1. CaGa2Sb2O7 (space group R32): DFT (r2SCAN) electric field gradient Vzz at Ca -1.85 ×10²¹ V/m², EFG asymmetry (Ca) 0.00, Ca quadrupolar coupling constant CQ (absolute value) 1.82 MHz, highest nuclear quadrupole resonance frequency of calcium 0.390 MHz, electric field gradient Vzz at Ga 0.046 ×10²¹ V/m², EFG asymmetry (Ga) 0.00
2. La4Ag2In5 (space group P2/m): DFT (r2SCAN) electric field gradient Vzz at Ag 9.87 ×10²¹ V/m², EFG asymmetry (Ag) 0.23
3. SrCuAl2Si (space group I4mm): DFT (r2SCAN) electric field gradient Vzz at Si -1.13 ×10²¹ V/m², EFG asymmetry (Si) 0.00
4. Sc2NiRhAl4 (space group Amm2): DFT (r2SCAN) electric field gradient Vzz at Ni -2.11 ×10²¹ V/m², EFG asymmetry (Ni) 0.85, Ni quadrupolar coupling constant CQ (absolute value) 8.28 MHz, highest nuclear quadrupole resonance frequency of nickel 4.62 MHz, electric field gradient Vzz at Rh -1.43 ×10²¹ V/m², EFG asymmetry (Rh) 0.65
5. Ba3BiO3Cl3 (space group Pnma): r²SCAN+rVV10 electric field gradient Vzz at Bi -63.4 ×10²¹ V/m², EFG asymmetry (Bi) 0.18, Bi quadrupolar coupling constant CQ (absolute value) 647 MHz, highest nuclear quadrupole resonance frequency of bismuth 108 MHz
6. Ta3V7Si6 (space group P-62m): DFT (r2SCAN) electric field gradient Vzz at Ta 6.63 ×10²¹ V/m², EFG asymmetry (Ta) 0.33, Ta quadrupolar coupling constant CQ (absolute value) 508 MHz, highest nuclear quadrupole resonance frequency of tantalum 108 MHz
7. YMgGaSn (space group Pmmm): DFT (r2SCAN) electric field gradient Vzz at Ga -9.15 ×10²¹ V/m², EFG asymmetry (Ga) 0.75, Ga quadrupolar coupling constant CQ (absolute value) 37.9 MHz, highest nuclear quadrupole resonance frequency of gallium 20.6 MHz, electric field gradient Vzz at Sn 15.3 ×10²¹ V/m², EFG asymmetry (Sn) 0.78
8. Li4ThSe4 (space group C2/m): DFT (r2SCAN) electric field gradient Vzz at Th -10.5 ×10²¹ V/m², EFG asymmetry (Th) 0.88, Th quadrupolar coupling constant CQ (absolute value) 787 MHz, highest nuclear quadrupole resonance frequency of thorium 212 MHz
9. pyrargyrite (silver thioantimonite): r²SCAN+rVV10 electric field gradient Vzz at S 9.06 ×10²¹ V/m², EFG asymmetry (S) 0.09, S quadrupolar coupling constant CQ (absolute value) 15.2 MHz, highest nuclear quadrupole resonance frequency of sulfur 7.61 MHz
10. C13H19NO2 (space group P-1): r²SCAN+rVV10 electric field gradient Vzz at N -5.94 ×10²¹ V/m², EFG asymmetry (N) 0.43, N quadrupolar coupling constant CQ (absolute value) 2.94 MHz, highest nuclear quadrupole resonance frequency of nitrogen 2.52 MHz
11. CaNbWO6 (space group Pc): r²SCAN+U electric field gradient Vzz at Ca 2.75 ×10²¹ V/m², EFG asymmetry (Ca) 0.81, Ca quadrupolar coupling constant CQ (absolute value) 2.71 MHz, highest nuclear quadrupole resonance frequency of calcium 0.540 MHz, electric field gradient Vzz at Nb -8.19 ×10²¹ V/m², EFG asymmetry (Nb) 0.16
12. TlYSe2 (space group P63/mmc): r²SCAN+rVV10 electric field gradient Vzz at Tl -7.37 ×10²¹ V/m², EFG asymmetry (Tl) 0.00, electric field gradient Vzz at Y 0.72 ×10²¹ V/m², EFG asymmetry (Y) 0.00, electric field gradient Vzz at Se 2.25 ×10²¹ V/m², EFG asymmetry (Se) 0.00